Computed values

Crystal & Symmetry & Method & Remark & Formation enthalpy [eV atom⁻¹] \\
\hline
tetragonal YZr$_{4}$Ru$_{5}$ & P4/mmm & MACE-MPA-0 (machine-learned potential) & - & -0.6 \\
rhombohedral Ga$_{4}$AlN$_{2}$P$_{3}$ & R3m & LDA & doubtful: it includes the strain energy of another functional's geometry & -0.4 \\
trigonal Rb$_{2}$YScS$_{4}$ & P$\bar{3}$m1 & PBEsol & - & -1.8 \\
monoclinic K$_{3}$Na$_{3}$BiSb & Cm & PBEsol & - & -0.4 \\
orthorhombic Zr$_{5}$Ti$_{3}$Au$_{2}$Ag$_{2}$ & Imm2 & r2SCAN & - & -0.2 \\
monoclinic Pb$_{4}$SnSe$_{5}$ & C2/m & HSE06 & - & -0.6 \\
monoclinic La$_{4}$Co$_{2}$Zn$_{3}$ & P2/m & MS1 & doubtful: it includes the strain energy of another functional's geometry & -0.2 \\
WS3 & P4/nmm & HSE06 & - & 0.0 \\
monoclinic Ni$_{3}$Al$_{2}$ZnGa & C2/m & BLYP & doubtful: it includes the strain energy of another functional's geometry & -0.4 \\
orthorhombic KZrF$_{5}$ & Immm & PET-MAD-S 1.6 (machine-learned potential) & - & -3.8 \\
tetragonal Cs$_{2}$MnCl$_{4}$Br$_{2}$ & I4/mmm & LDA & doubtful: it includes the strain energy of another functional's geometry & -1.6 \\
Y3Co2Zn & P4/mmm & PET-OMat-S (machine-learned potential) & - & -0.2 \\
rhombohedral La$_{2}$YScO$_{6}$ & R3 & HSE06 & - & -3.6 \\
VRh2Ga & I4/mmm & HSE06 & doubtful: it includes the strain energy of another functional's geometry & -0.8 \\
rhombohedral Pt$_{3}$Zn$_{2}$ & R$\bar{3}$m & PBEsol & - & -0.4 \\
tetragonal HfZr$_{3}$Ir$_{4}$Sb$_{4}$ & P$\bar{4}$2m & LAK & doubtful: it includes the strain energy of another functional's geometry & -0.8 \\